First-principles data

Calculations on orthorhombic KLaSiO4 (No. 62) with DD-r2SCANH with spin-orbit coupling yield a calculated VBM–CBM gap of 8.11 eV.